* CO₂* dissociation to CO* + O* on O/Ru(101̄5) with an initial coverage of 8.9 O atoms/nm², slab cell with a surface area of 1.35 nm²: harmonic transition-state theory on RPBE//rev-vdW-DF2 (remark: the barrier may be too high, as the path starts above the reactants' lowest state; the layer rearranges into a higher form than its reference, and a lower one may exist; the search may have missed a lower arrangement of the layer) log10 of the reactive sticking coefficient at 300 °C, neglecting site blocking by the layer -16.2
* bond-breaking step MoOCl₄* → MoOCl₃* + Cl* on hydrogen-precovered molybdenum (321), 10.8 H nm⁻², slab cell with a surface area of 1.11 nm²: harmonic transition-state theory on rev-vdW-DF2 (remark: this method missed its lab check on clean surfaces' barriers; may be too fast, as any rise to the separated fragments isn't counted) log10 of the reactive sticking coefficient at 300 °C, neglecting site blocking by the layer 0.0